Computed values

Zr2TiO4 (#69) | r²SCAN+rVV10 (remark: doubtful: it includes the strain energy of another functional's geometry) | ΔH_mix relative to Ti3O4 (I4/mmm) and Zr3O4 (I4/mmm): 21.86 meV/atom